Formula  Space group  Case  Method  Result
Pt3Sn2  Cmcm  neutral H interstitial, 30-atom cell, Pt-rich  PBEsol  defect formation energy 0.41 eV
Mo  Im-3m  -  N12  density of electronic states g(E) within roughly 0.4 eV on either side of the Fermi level 0.699 states/eV per atom